Calculated properties

Crystal	Symmetry	Case	Theory	Remark	Result
clean (001)-oriented β-Mo2N slab	-	etch step XeF2(g) → F (on 1 Mo) + XeF (near the surface, with no covalent bond to it) (XeF2 breaking its Xe-F bond), periodic surface cell, 1.44 nm² in area	r2SCAN+rVV10	not checked against measurements; r2SCAN+rVV10's magnetism here may be an artefact; the surface is metastable, as it has a lower form	reaction energy (from the separated reactants to the product) -4.04 eV
a-SiO2 (4.1 OH/nm²)	-	band of the symmetric C-H stretch of CH2 bonded to C and N (2 modes per cell) at the reacting site after the step O-H* + SiMe3(NEt2) → O-SiMe2(NEt2)* + CH4, computational cell 1.5 nm² in area	r2SCAN+rVV10	not checked against measurements; one small patch, and a learned potential made the glass; the product may have lower forms	infrared intensity (per cell, field normal to the surface) 19 km/mol
(0001) face of beta-Si3N4 bearing 6.0 OH and 6.0 NH species per square nanometre	-	N atom (in C8H25N4Ti; bonded to 2 C and Ti; one of 3 alike) of reacted Ti(NMe2)4 (turned into C8H25N4Ti (with H from the slab, on O)), surface coverage 0.67 nm⁻²	PBEsol ΔSCF on r2SCAN+rVV10 geometries	its lab check passed, but had no case like this; the surface is metastable, as it has a lower form; other products may be lower	core-level N 1s binding energy (from the vacuum level of the adsorbate-free surface, calibrated to one measured line) 403.05 eV; core-level N 1s binding-energy shift (relative to the substrate's own line) 0.13 eV
Dy2O3	Ia-3	interstitial B	r2SCAN	the spin is unsure; a lower state may be missing; this charge state isn't settled; 4f moments left out	local moment on the B atom (charge -2, in its PAW sphere) 0.21 μB
CCHCHCHCO* dissociation into CHCHCHC* and CO* on Rh(100)	-	-	harmonic transition-state theory on r2SCAN+rVV10//rev-vdW-DF2	the same calculation in rev-vdW-DF2 missed its lab check on barriers	log10 of the forward rate constant in s⁻¹ (200 °C) 9.1; log10 of the forward rate constant in s⁻¹ (300 °C) 9.9; log10 of the forward rate constant in s⁻¹ (400 °C) 10.5; log10 of the backward rate constant in s⁻¹ (300 °C, per site at unit coverages) 2.2
ordered Hf0.5Zr0.5O2	Pc	Sr–Y defect pair (Sr_Hf–Y_Hf), polar orthorhombic phase, Hf and Zr in alternate (001) planes, charge 0, spin 1/2, about C1 symmetry, nucleus: Zr with 7 O at 2.08 to 2.30 Å, 2.11 Å from the atom with the most spin	PBEsol on HSE06 geometries	a lower, rearranged state exists	quadrupole coupling eQVzz/h of ⁹¹Zr -33.2 MHz; net spin on the atom (in its Voronoi cell) -0.010 electrons
SiH2I2* → SiH2I* + I* on Si-terminated PtSi(011) (b < a < c) with 5.1 F nm⁻² preadsorbed	-	slab area 1.58 × 10⁻¹⁴ cm² per cell	RPBE//rev-vdW-DF2	the barrier may be too high, as the path starts above the reactants' lowest state; the surface itself rearranges; the layer rearranges into a higher form than its reference, and a lower one may exist; it binds differently on the clean surface	energy of the transition state less that on the clean surface, both relative to the gas 1.34 eV
amorphous In2O3	-	In atom (neighbours O at 2.08, 2.17, 2.17 and 2.34 Å; H at 1.76 Å; nearest metal In at 2.99 Å; 1.76 Å from the defect) at an O vacancy with one H 2.1 Å away (charge -1; as H on metal; the missing O was bonded to 3 In; the metals nearest to the vacant site are In at 1.6 Å, In at 1.8 Å, In at 2.1 Å, In at 3.6 Å and In at 3.8 Å)	LAK ΔSCF on r2SCAN geometries	not checked against measurements; a learned potential made the glass; it may ionize in a larger cell; metals trap two of the electrons, and in HSE06 such forms are almost never as stable as charge +1; without the cell's charged background, about 0.2 eV higher per unit of positive charge	core-level In 3d binding-energy shift (relative to its element's mean in the defect-free film) -0.06 eV
In-Ga-Zn oxide (amorphous, 1:1:2 metal atomic ratio)	-	In atom (bonded to 6 O; 3.54 Å from the defect) at interstitial H (charge -1; as H on metal; nearest metals Zn at 1.6 Å, Ga at 1.7 Å, Ga at 3.5 Å, In at 3.5 Å and In at 3.6 Å)	HSE06 on r2SCAN geometries	such values missed their lab check, which had only other elements; a learned potential made the glass; usually not the lowest form at this charge	quadrupole coupling C_Q of ¹¹⁵In 272 MHz
polar o-phase (Pca21) ZrO2 (011) film with 12 layers of metal ions and vacuum on both sides	-	polar axis [001], coverage of 3 H2O per 38 Å² on each face, with 1 H⁺ per 38 Å² shifted from the positive face to the negative face	one-shot HSE06 on r2SCAN+rVV10 orbitals and geometries	not checked against measurements; some molecules are loosely bound and turn easily; sensitive to the arrangement of H; the k-mesh can miss a band edge	electron affinity (polarization's positive face) 1.20 eV; electron affinity (polarization's negative face) 1.77 eV
Ge(100)-p(2×2) (clean, buckled dimers)	-	Al atom (in C4H10Al; bonded to 2 C, and to Ge of the surface) of reacted AlEt3 (split into C4H10Al (on Ge) and C2H5 (on Ge)), surface coverage 0.78 nm⁻²	r2SCAN ΔSCF on r2SCAN+rVV10 geometries	not checked against measurements; other products may be lower	core-level Al 2p3/2 binding-energy shift (relative to Al bonded to 3 C in gaseous AlEt3) -1.10 eV; initial-state part of the Al 2p3/2 shift (relative to Al bonded to 3 C in gaseous AlEt3) 1.33 eV; final-state (screening) part of the Al 2p3/2 shift (relative to Al bonded to 3 C in gaseous AlEt3) -2.43 eV
single Au adatom on single-layer WS2 with its in-plane lattice constant expanded by 3% in both directions	-	-	HSE06//r2SCAN+rVV10	the same calculation in r2SCAN+rVV10 missed its lab check on barriers	hopping diffusion barrier in the easiest direction 0.091 eV